InGa2P3 (space group C2/m), (100) surface plane, d_slab = 6.0 Å
functional: HSE
surface energy: 0.76 J/m2

HgSe (space group Pmn2_1)
functional: PET-OMAD-S (machine-learned potential)
formation energy: -0.13 eV/atom
expt.: HgSe (sphalerite, F-43m): formation enthalpy = -59.413 kJ/mol, or -0.30789 eV/atom (298 K)

Sc4InSnC2 (space group P-6m2), (11-20) surface plane, d_slab = 5.0 Å
functional: vdW-DF3-opt2
remark: doubtful
density of states within about 0.2 eV of the Fermi level: 0.392 states/eV per atom

CsFeGaF6 (space group P312), (11-20) surface plane, d_slab = 8.1 Å
functional: HSE
electron affinity: 2.31 eV

Ag4Al5 (space group P-1), (100) surface plane, d_slab = 12.1 Å
functional: r²SCAN
surface energy: 1.01 J/m2

Hf2RhNiCu2Al2 (space group P-4m2), neutral hafnium-on-rhodium antisite, periodic cell with 32 atoms
functional: r²SCAN
mean outward shift of the defect site's first shell of neighbours: 0.076 Å
largest shift of a host atom: 0.088 Å

LiAuBr2 (space group R-3m)
functional: RS-DDH
calculated band gap: 4.38 eV

BaMg2AgGa (space group I4mm), neutral gallium-on-silver antisite, 25-atom cell, μi = μi(pure element)
functional: MS-B86bl
remark: doubtful: it includes the strain energy of another functional's geometry
formation energy: -0.38 eV